DFT results

DFT (r2SCAN) gives Ta substituting for Ti (site 1 of 2) in Ti3Rh (space group Cmcm) (1 in 24) an electronic density of states near the Fermi level (within about 0.4 eV) of 0.917 states/eV per atom.